Computed values

A 2D form of Bi<sub>5</sub>SbSe<sub>9</sub> was studied in HSE06+D3(BJ) (remark: doubtful: it includes the strain energy of another functional's geometry), where its mixing energy relative to isostructural Bi<sub>2</sub>Se<sub>3</sub> and Sb<sub>2</sub>Se<sub>3</sub> sheets equals -1.097 meV atom⁻¹.

SnZrS4 (P3m1) was studied in PBE+D3(BJ), where its lattice parameter a equals 3.652 Å and its unit-cell edge length c equals 23.23 Å.

The (100) surface of Ba2PdO3 (Immm) (5.8 Å film) was studied in DFT-PBEsol, where its work function φ equals 1.80 eV.

Within DFT-PBEsol, MgCd<sub>2</sub>Zn<sub>2</sub>Te<sub>5</sub> (R3m) is found to have a calculated electronic band gap of 0.78 eV.

A (100) slab of TiSiO<sub>4</sub> (Pmn2<sub>1</sub>) (d<sub>slab</sub> = 4.2 Å) was studied in DFT-PBE, where its CBM depth below vacuum equals 6.15 eV.

LiSbTe2 (P-3m1) was studied in DFT-PBE, where its Debye characteristic temperature from elastic data equals 197.6 K.

B<sub>2</sub>AlN<sub>3</sub> (I-4m2) was studied in PBE0@PBE, where its calculated minimum direct energy gap equals 5.668 eV.

Within PBE+D3(BJ), a 2D form of NbWO<sub>4</sub> (Cm) (1L) is found to have a formation energy per atom of -2.02 eV/atom.